Calculated properties

[optB86b-vdW] tetragonal NbTe₄ (P4/mcc): magnetization M = 0.00 Bohr magnetons per atom
[HSE] cubic Ba₂PbTiO₆ (Fm3̄m): calculated band gap E_g = 2.95 eV
[r²SCAN] orthorhombic NaLaGeSe₄ (Ama2): magnetization M = 0.00 Bohr magnetons per atom
[a switching path (energies and Berry phases in r²SCAN)] rhombohedral Na₃MoO₃F₃ (R3): ideal switching field = 114.0 MV/cm